Computed values

When SnTaAsO6 (P312) is calculated with SOGGA (remark: without LO-TO splitting), the top optical phonon is 764 cm⁻¹.